Calculated properties

Calculations on gaseous Sc(SH)3⁻ (doublet, anion of: tris(sulfanyl)scandium) with ωB97X-D3(BJ) yield a shortest Sc-S distance (center to ligand) of 2.476 Å, a longest Sc-S distance (center to ligand) of 2.498 Å, a smallest S-Sc-S angle of 116 degrees and a largest S-Sc-S angle of 124 degrees.